Simulation summary

low cristobalite (SiO₂), +1.5% (001) biaxial strain by r2SCAN => calculated E_g 6.25 eV [experimental value: unstrained SiO2 (quartz, P3121): band gap 9.0 eV (approximate)]
Al₂GaIn₂As₅ (R3m, No. 160) by PBE0 => calculated E_g 1.66 eV
As₂Se₃, ultrathin sheet, lattice parameters set to As₂S₃ values by PBE => calculated E_g 1.13 eV
Sn4S3Se4Te (P3m1), +3% uniaxial strain along [0001], other dimensions held by r2SCAN+D3(BJ) => calculated E_g 0.00 eV
InAlN₂ (R3̄m, No. 166) by HSE06@PBE => calculated E_g 3.26 eV [experimental value: Al0.5In0.5N (alloy, wurtzite, P63mc): optical gap 2.56 eV (film, sputtered on sapphire, degenerate n-type 10^20-10^21 cm-3, Burstein-Moss shifted)]
W₂Hf₂CaS₆ (P4/mmm, No. 123), under 15 GPa by PBEsol => calculated E_g 0.00 eV
ScZn4 (I4/mmm) by PW91 => calculated E_g 0.00 eV
zinc-blende GaP (F4̄3m, No. 216) by HSE06 => calculated E_g 2.37 eV [experimental value: band gap 2.27 eV (zincblende, 300 K, indirect)]